Calculations on GaTe (R3m, no. 160) with r²SCAN+rVV10 yield a C11 of 81.7 GPa, a C12 of 20.7 GPa, a C13 of 9.5 GPa, a C33 of 27.9 GPa, a C44 of 9.7 GPa and a C14 of 2.7 GPa. Calculations on SrBiO2F (P21/m) with r2SCAN meta-GGA yield a C46 of -9.1 GPa. Calculations on Co2FeGeO6 (R3) with r²SCAN+U yield a C11 of 383 GPa, a C12 of 161 GPa, a C13 of 137 GPa, a C33 of 327 GPa, a C44 of 81.1 GPa and a C14 of 9.9 GPa. Calculations on Sr3SbAs (Pmmn, no. 59) with r²SCAN+rVV10 yield a C44 of 18.9 GPa, a C55 of 29.3 GPa and a C66 of 22.7 GPa. With r2SCAN meta-GGA, we obtain for V5MoFe2 (I4/mmm) a C11 of 320 GPa, a C12 of 59.8 GPa, a C13 of 72.0 GPa, a C33 of 300 GPa, a C44 of 65.9 GPa and a C66 of 64.6 GPa. With r2SCAN meta-GGA, we obtain for Sc6Co2Pt (Immm) a C44 of 31.3 GPa, a C55 of 36.0 GPa and a C66 of 42.3 GPa. With r2SCAN meta-GGA, we obtain for TiNbSb (I4/mmm, no. 139) a C11 of 120 GPa, a C12 of 102 GPa, a C13 of 84.7 GPa, a C33 of 259 GPa, a C44 of 41.6 GPa and a C66 of 103 GPa. With r2SCAN meta-GGA, we obtain for Co2MnAl (P4/mmm, no. 123) a C11 of 384 GPa, a C12 of 52.4 GPa, a C13 of 146 GPa, a C33 of 311 GPa, a C44 of 170 GPa and a C66 of 69.2 GPa. With r²SCAN+rVV10, we obtain for Ca6Te5Se (C2/m, no. 12) a C46 of 9.6 GPa. With r²SCAN+rVV10, we obtain for GeO2N (P2/m) a C44 of 5.3 GPa, a C55 of 4.0 GPa, a C66 of 39.5 GPa, a C15 of -0.1 GPa, a C25 of 1.7 GPa and a C35 of 2.1 GPa. Calculations on BiMg2O4 (C2/m) with r2SCAN meta-GGA yield a C44 of 63.6 GPa, a C55 of 54.5 GPa, a C66 of 51.1 GPa, a C15 of 12.0 GPa, a C25 of 1.8 GPa and a C35 of 10.9 GPa. With r²SCAN+U, we obtain for V3(PO4)2 (P2_1/c, no. 14) a C46 of 1.0 GPa. With r2SCAN meta-GGA, we obtain for TaNb (Cmmm, no. 65) a C11 of 265 GPa, a C12 of 151 GPa, a C13 of 153 GPa, a C22 of 254 GPa, a C23 of 161 GPa and a C33 of 252 GPa. Calculations on KTl5Br6 (C2/m, no. 12) with r²SCAN+rVV10 yield a C46 of 9.6 GPa. With r2SCAN meta-GGA, we obtain for ScZrCoNi (F-43m, no. 216) a C11 of 203 GPa, a C12 of 78.5 GPa and a C44 of 59.4 GPa. With r2SCAN meta-GGA, we obtain for ScZr2NbZn8 (R3m, no. 160) a C11 of 210 GPa, a C12 of 70.8 GPa, a C13 of 66.5 GPa, a C33 of 210 GPa, a C44 of 67.3 GPa and a C14 of 0.4 GPa.